Crystal & Space group & Case & Method & Remark & Result \\
\hline
SbSeO & - & Pb substituting for Sb in a sheet, 1 in 10 & DFT-HSE06 & - & calculated widest gap near the Fermi level 1.766 eV; calculated gap between filled and empty levels 0.000 eV \\
LaRuIn$_5$ & P4/mmm & neutral La monovacancy (VLa), 28-atom simulation cell & DFT-PBEsol & - & density of states within about 0.4 eV of the Fermi level 0.549 states/eV per atom \\
Ca$_3$Pd$_2$Sn$_3$ & C2/m & (010)-oriented surface, film 6.9 angstroms in thickness & AM05 & - & work function 3.3 eV \\
Ca$_3$Ag$_2$F$_8$ & P2/m & (100)-oriented surface, film 20.0 angstroms in thickness & DFT-r2SCAN & - & ionization potential 5.7 eV \\
CaNbSi$_2$O$_7$ & C2 & - & v2-sregTM & - & density of states within about 0.4 eV of the Fermi level 0.512 states/eV per atom \\
CaRhSb2 & R3m & - & DFT-PBEsol & - & calculated band gap 0.0 eV \\
TiCu2Al4 & R3m & - & DFT-r2SCAN & - & lattice constant a 2.815 Å; lattice constant c 45.23 Å \\
In$_3$GaAl$_4$As$_8$ & Pm & neutral As monovacancy (VAs) (site 8 of 8), 32-site supercell, all Δμ = 0 relative to the elemental phases & GAM & doubtful: it includes the strain energy of another functional's geometry & formation energy 2.3 eV \\
Hf3S2SeTe3 & Cm & Bi substituting for Hf (next to 2 S, 1 Se and 3 Te), 1 in 9 & DFT-r2SCAN & doubtful: it includes the strain energy of another functional's geometry & substitution energy 3.5 eV \\
Ta$_5$Pt & Cmmm & - & DFT-r2SCAN & - & volume 17 Å³/atom \\
PtAg$_2$Cu$_4$ & R3m & (11$\bar{2}$0)-oriented surface, film 4.1 angstroms in thickness & DFT-PBEsol & - & calculated band gap 0.0 eV \\
Rh2O3(II)-type gallium oxide & - & (010)-oriented surface, film 7.5 angstroms in thickness & DFT-HSE06 & - & mean distance to the nearest neighbour 1.893 Å; distance between the film's outermost nuclei 6.926 Å; shortest distance between two atoms 1.806 Å \\